- scottyite (BaCu2Si2O7), (100) face, O termination above a half-occupied layer of Ba2Si4, 2 O and 2 O, from the bulk band edges: DFT-HSE06 conduction band minimum below the vacuum level 2.6 eV
- chalcopyrite copper indium telluride, (101) face, Te termination above In, from the bulk band edges: r2SCAN+rVV10 conduction band minimum below the vacuum level 4.4 eV
- strontium nickel molybdate in I4/m, (100) face, O termination above O, from the bulk band edges: DFT-HSE06 conduction band minimum below the vacuum level 3.5 eV
- Ge1 N4 Sn1 Zn2 in I-4, (110) face, ZnGeN2 termination above N, from the bulk band edges: DFT-r2SCAN conduction band minimum below the vacuum level 5.0 eV
- dicalcium manganate in I4/mmm, (101) face, O termination above Ca, from the bulk band edges: r2SCAN+U conduction band minimum below the vacuum level 4.1 eV
- octalithium plumbate in R-3, (0001) face, 3 Li termination above 3 O, from the bulk band edges: DFT-HSE06 conduction band minimum below the vacuum level 0.9 eV
- Cu4 Se4 Ti1 in I-42m, (101) face, a half-occupied layer of Cu termination above Se, Cu, Se and CuTi, from the bulk band edges: DFT-HSE06 conduction band minimum below the vacuum level 3.2 eV
- Ba3 Hf1 O9 Sn2 in P-3m1, (10-10) face, a half-occupied layer of O termination above BaSnO, 2 O and BaHfO, from the bulk band edges: DFT-HSE06 conduction band minimum below the vacuum level 2.8 eV